Computed values

r2SCAN molecular dynamics predicts that one impact of a neutral 5 eV F atom on bare a-InGaZnO<sub>4</sub> (θ<sub>i</sub> = 0°, aimed at a spot 0.1 Å from the highest-lying In atom, trajectory line 1.69 Å from O lying at the top and 0.10 Å from In lying 1.2 Å below the top, T = 0 K) (remark: not checked against measurements; one trajectory, not a mean; a learned potential made the glass) has a F reflection angle (from the surface normal) of 12 deg and a lab-frame scattering angle of reflected F w.r.t. its incident direction of 168 deg.